LDA predicts that the 8-formula-unit SrTiO3 perovskite supercell with 4 Ca substituted for Sr (one quasi-random cell, (001) film clamped to the lattice of SrMoO3, space group Pm, pseudocubic axes a ≤ b) (remark: not checked against measurements; for one orientation of the dopants) has a lattice constant a of 3.919 Å, a lattice constant b of 3.919 Å, a lattice constant c of 3.740 Å and a volume per formula unit of 57.44 Å³.
r2SCAN+rVV10 predicts that one He atom in amorphous SiO2 (at one cell's lowest site, centred 3.05 Å from the nearest atom of the undisturbed glass, closest contact He to O 3.05 Å) (remark: not checked against measurements; a learned potential made the glass) has a solution energy (from the free gas, negative if bound) of -0.04 eV and a zero-point correction to the solution energy of 0.01 eV.
HSE06 ΔSCF gives a Si atom (bonded to 2 O at 1.61 to 1.65 Å and 2 C at 1.89 to 2.10 Å; 1.4 Å from the defect's centre; 0.5 Å into the amorphous SiO2 from the interface) at an O vacancy (charge 0; 0.6 Å into the amorphous SiO2 from the interface) in a stack of SiO2 layer on the 4H-SiC(11-20) surface (remark: atoms' shifts narrowly missed their lab check; one small model of the interface; the frozen core made Si's shifts 12% too large in test molecules) a core-level Si 2p binding-energy shift (relative to the same atom without the defect) of 0.13 eV.
LAK on r2SCAN geometries gives a Zn atom (bonded to 4 O at 1.90 to 2.05 Å) in amorphous InGaZnO4 (cooled at 3 K/ps) (defect-free, quenched sample 1) (remark: such values missed their lab check; a learned potential made the glass) a quadrupole coupling C_Q of ⁶⁷Zn of 27.7 MHz.
harmonic transition-state theory on r2SCAN+rVV10//rev-vdW-DF2 predicts that TiBr* → Ti* + Br* on Al-terminated Al3Ti(110) (remark: the same calculation in rev-vdW-DF2 missed its lab check on barriers; the program warned about an electronic state; the saddle has no imaginary mode on a rigid slab) has a log10 of the forward rate constant in s⁻¹ (200 °C) of -0.9, a log10 of the forward rate constant in s⁻¹ (300 °C) of 1.4 and a log10 of the forward rate constant in s⁻¹ (400 °C) of 3.1.
r²SCAN predicts that sulfur trapped by the nickel vacancy in NiSi [Pnma] (remark: not checked against measurements) has a log10 of the vacancies per host atom needed to trap half of the S (100 °C) of -28.4, a log10 of the vacancies per host atom needed to trap half of the S (400 °C) of -15.9 and a log10 of the vacancies per host atom needed to trap half of the S (800 °C) of -10.1.
harmonic transition-state theory on r2SCAN+rVV10//rev-vdW-DF2 gives the reaction cyclo[C(CH)CCHCHCH]* → cyclo[C(CH)CCCHCH]* + H* on Si-terminated PtSi(011) (axes b < a < c) (remark: the same calculation in rev-vdW-DF2 missed its lab check on barriers) a log10 of the forward rate constant in s⁻¹ (200 °C) of -10.6, a log10 of the forward rate constant in s⁻¹ (300 °C) of -6.6, a log10 of the forward rate constant in s⁻¹ (400 °C) of -3.7 and a log10 of the backward rate constant in s⁻¹ (300 °C, per site at unit coverages) of -2.7.
r2SCAN+rVV10 predicts that one Mn atom on free-standing monolayer 1H-MoSe2 with a vacancy of one Mo and three of its Se neighbours (cut from the upper face) (remark: this method missed its lab check; the top is a crossing of two electronic states) has an energy relative to the free atom (at the transition state for passing through) of -4.17 eV, an energy relative to bulk Mn (at the transition state for passing through) of -0.72 eV and an energy relative to an adatom on the pristine sheet (at the transition state for passing through) of -3.29 eV.
r2SCAN on PBEsol geometries predicts that randomly distributed Mo vacancies in Mo2N [I41/amd] (3.1 per 100 lattice sites, or 5% of the Mo sites) (remark: the perfect host distorts too; even the perfect host changes shape in PBEsol, so it may not keep this structure) has a density of states at the Fermi level of 0.50 states/(eV atom).
r²SCAN predicts that an O vacancy with added 2 H near the interface of amorphous SiO2 on amorphous InGaZnO4 (model 2) (3.2 Å into the amorphous InGaZnO4 from interface 1) (remark: one site in one model; the passivant doesn't stay bonded at the defect; the defect moves or rebonds away from this site; an unsure charge correction; its depth differs with its charge; not checked against measurements) has a binding energy (positive if bound) relative to 2 separate atoms of interstitial H 5.0 Å into the amorphous InGaZnO4 (Fermi level at the CBM of amorphous InGaZnO4) of 1.02 eV.
r²SCAN predicts that Ni-doped antipolar orthorhombic Pbca HfO2 with 9.38% Ni on the cation sites and 4.69% charge-compensating O vacancies on the O sites (stress-free, one quasi-random Hf29Ni3O61 cell) (remark: not checked against measurements; an electronic state is unsure) has an energy relative to the polar Pca21 phase of -9.0 meV per formula unit.
rev-vdW-DF2 predicts that Al(C2H5)F* → AlF* + C2H5* on Al-terminated RuAl(100) has a Al-C distance in the transition state (breaking bond) of 3.52 Å, a magnitude of the transition state's imaginary frequency (rigid slab) of 23 cm-1, a net Bader charge on the adsorbate in the transition state of -1.24 e and a zero-point correction to the forward barrier of -0.05 eV.
HISS + transition-state theory with r2SCAN prefactors predicts that an O vacancy in amorphous In-Ga-Zn oxide (In:Ga:Zn = 1:1:2) (162-atom sample no. 7) (remark: a learned potential made the glass; not checked against measurements; corrected for the glass's own relaxation) has an activation energy of the defect's diffusivity (charge +2, 100 to 400 °C) of 1.44 eV and a log10 of the diffusivity's Arrhenius prefactor in cm²/s (charge +2, 100 to 400 °C) of -0.9.
harmonic transition-state theory on RPBE//rev-vdW-DF2 gives the reaction SiCH3(a) → CH3(a) + Si(a) on δ-Ni2Si(100), Ni termination, b < a < c axis convention (remark: the surface itself rearranges) a log10 of the forward rate constant in s⁻¹ (200 °C) of 3.1, a log10 of the forward rate constant in s⁻¹ (300 °C) of 4.8, a log10 of the forward rate constant in s⁻¹ (400 °C) of 6.1 and a log10 of the backward rate constant in s⁻¹ (300 °C, per site at unit coverages) of 9.6.
B2GP-PLYP-D3(BJ)//ωB97X-D3(BJ) gives dissociative electron attachment to gas-phase HI yielding H⁻ and I (remark: not checked against measurements) a thermochemical threshold energy at 0 K of 2.36 eV.
optB88-vdW//rev-vdW-DF2 gives an overlayer of CH3C on Si-terminated TiSi(210) (b < c < a setting) (0.97 nm² cell) (remark: not checked against measurements) a mean formation energy per adsorbate (7.2 per nm², against CH4(g) and H2(g)) of 1.96 eV and a mean formation energy per adsorbate (8.2 per nm², against CH4(g) and H2(g)) of 2.02 eV.